{"formula": "AlGaSeSTe", "sg": "Cc", "xc": "HSE12", "remark": "doubtful: it includes the strain energy of another functional's geometry", "mixing energy relative to Ga2SeSTe and Al2SeSTe in the Cc structure [meV/atom]": 7.386}